wurtzite ZnSe [P6₃mc] (kelvin: 1200) was studied in lattice Monte Carlo, where its Mg-compound content x_sat of the saturated host phase equals 69.6 %, its x_host in the coexisting rock-salt (B1) phase equals 0.0 % and its non-configurational free energy of dissolution of one isolated formula unit equals 136 meV.